Fe2PtNi5 (Pmmm) was studied in GGA-PBEsol, where its density of states within about 0.2 eV of the Fermi energy equals 0.811 states/eV per atom, its near-EF spin polarization equals -58.16 % and its maximum site-projected spin moment equals 2.899 μ_B.
Within GGA-PBE, RuCo3Si8 (Cmmm) (at a pressure of 5 GPa) is found to have a maximum distance from Co to its first-shell neighbors of 2.339 angstrom and a volumetric change of -2.621 %.